Computed values

crystal  space group  method  result
Lu2MoO5  C2/m  PET-MAD, harmonic, on a structure that the potential relaxed and DFT didn't  lowest optical phonon at Γ (negative if imaginary) by a learned potential 104 cm⁻¹; highest phonon at Γ without the LO shift by a learned potential 750 cm⁻¹; lowest phonon among the waves that double the cell (negative if imaginary) by a learned potential 53 cm⁻¹; most imaginary phonon (negative, or 0 if there is none) by a learned potential 0 cm⁻¹; top of the phonon spectrum by a learned potential 750 cm⁻¹; mean phonon frequency by a learned potential 323 cm⁻¹
GeMoO5  Ima2  a learned potential, harmonic, on a structure that the potential relaxed and DFT didn't  lowest optical phonon at Γ (negative if imaginary) by a learned potential -25 cm⁻¹; highest phonon at Γ without the LO shift by a learned potential 1037 cm⁻¹; lowest phonon among the waves that double the cell (negative if imaginary) by a learned potential -28 cm⁻¹; most imaginary phonon (negative, or 0 if there is none) by a learned potential -28 cm⁻¹; top of the phonon spectrum by a learned potential 1037 cm⁻¹
orthorhombic cadmium zinc oxide (Cd<sub>2</sub>Zn<sub>3</sub>O<sub>5</sub>)  Cmc2<sub>1</sub>  PET-MAD, harmonic, on a structure that the potential relaxed and DFT didn't  lowest optical phonon at Γ (negative if imaginary) by a learned potential 11 cm⁻¹; highest phonon at Γ without the LO shift by a learned potential 580 cm⁻¹; lowest phonon among the waves that double the cell (negative if imaginary) by a learned potential 6 cm⁻¹; most imaginary phonon (negative, or 0 if there is none) by a learned potential 0 cm⁻¹; top of the phonon spectrum by a learned potential 580 cm⁻¹; mean phonon frequency by a learned potential 282 cm⁻¹
TlAuSe  Pmma  a learned potential, harmonic, on a structure that the potential relaxed and DFT didn't  lowest optical phonon at Γ (negative if imaginary) by a learned potential 35 cm⁻¹; highest phonon at Γ without the LO shift by a learned potential 246 cm⁻¹; lowest phonon among the waves that double the cell (negative if imaginary) by a learned potential 18 cm⁻¹; most imaginary phonon (negative, or 0 if there is none) by a learned potential 0 cm⁻¹; top of the phonon spectrum by a learned potential 254 cm⁻¹; mean phonon frequency by a learned potential 89 cm⁻¹